Calculated properties

Calculations on C₂Hf₃N₂Ta in No. 123 (on the lattice of Hf3ZrC2N2) with r2SCAN meta-GGA yield a theoretical band gap of 0.00 eV.
With GLLB-SC, we obtain for CaMgSe2 in R-3m a harmonic mean of the directional hole effective masses of 0.493 mₑ.